Calculated properties

Task: estimate the r2SCAN-D4/SMD//B3LYP-D4 result for the aqueous cleavage of the Ti-N bond of Ti(NH2)3-NHTi(NH2)3 (a cluster model of a nitrogen-rich nitride of Ti) by H3PO4 (1 M etchant, 3 more waters treated explicitly, bond from the metal to the incoming group forms first) (remark: this method missed its lab check; the change with temperature is unreliable; rough, as its top isn't a saddle; the metal has fewer neighbors than in many solids, so may react far more easily than its film; the metal may hold too few waters; ωB97M-V's barriers on metals are below measured ones; forms with a further bridge, which can be much lower, were left out).
Answer: lg(k/s⁻¹) per bond from Eyring theory at 80 °C and c(etchant) = 1 mol/L 5.7 and lg(k/s⁻¹) per bond from Eyring theory at 160 °C and c(etchant) = 1 mol/L 7.1

Q: What does r2SCAN-D4/SMD//B3LYP-D4 give for H2O2-mediated Ga–O bond scission in the Ga2O3 model cluster Ga(OH)2(H2O)-OGa(OH)2(H2O) in water without cleavage of the etchant's O–O bond (1 M etchant, 3 more waters treated explicitly, bond from the metal to the incoming group forms first) (remark: this method missed its lab check; the change with temperature is unreliable; the metal has fewer neighbors than in many solids, so may react far more easily than its film; the metal may hold too few waters; ωB97M-V's barriers on metals are below measured ones; forms with a further bridge, which can be much lower, were left out)?
A: The lg(k/s⁻¹) per bond from Eyring theory at 80 °C and c(etchant) = 1 mol/L is 7.7.

Q: What does DLPNO-CCSD(T)/CBS//B3LYP-D4 plus ωB97M-V/SMD solvation give for OH⁻-induced splitting of SiH(GeH3)(OH)-GeH3 (SiGe model cluster) at its Si–Ge bond under aqueous conditions (3 additional explicit water molecules, 1 M etchant, associative mechanism) (remark: this method missed its lab check; the change with temperature is unreliable; ωB97M-V's barriers for Ge and SiGe are far above those from measured etch rates)?
A: The lg(k/s⁻¹) per bond from Eyring theory at 80 °C and c(etchant) = 1 mol/L is 3.3.

Q: What does DLPNO-CCSD(T)/CBS//B3LYP-D4 plus ωB97M-V/SMD solvation give for Si(OSiH3)2F–OSiH3 + H2O (aqueous Si–O cleavage, SiO2 cluster model) (neat H₂O, associative path, 3 added explicit H₂O) (remark: this method missed its lab check; the change with temperature is unreliable)?
A: The log10 of the pseudo-first-order Eyring rate constant per bond in s⁻¹ at 80 °C in pure water is -1.0 and the log10 of the pseudo-first-order Eyring rate constant per bond in s⁻¹ at 160 °C in pure water is -0.3.